Simulation summary

Task: estimate the transition-state theory on optB88-vdW//r2SCAN+rVV10 (no better than guessing on published processes) result for the initial uptake of tricarbonyl(trimethylenemethane)ruthenium after the inhibitor (dimethylamino)trimethylsilane (100 Pa; a full layer wherever it stays) on bare NiSi(010), in the setting Pnma, whose b is the shortest axis versus amorphous SiO2 with 4.1 OH per nm² (precursor at 10 Pa) (remark: r2SCAN+rVV10 missed its lab check on sticking probabilities; first steps on ideal surfaces, not a film's selectivity; one patch of a glass that a learned potential made; the limits are for a further step that takes 1 s or no time; the reference surface relaxed to a lower form; the slab has a lower form; this approach missed its lab check on selectivity; uptake on NiSi(010) may be too low; uptake on SiO2 is rough).
Answer: lower limit of log10(uptake rate on NiSi(010) / uptake rate on SiO2) at 150 °C 31.8, lower limit of log10(uptake rate on NiSi(010) / uptake rate on SiO2) at 250 °C 23.6, upper limit of log10 of the uptake rate on NiSi(010) over that on SiO2 at 150 °C 36.3 and upper limit of log10 of the uptake rate on NiSi(010) over that on SiO2 at 250 °C 31.1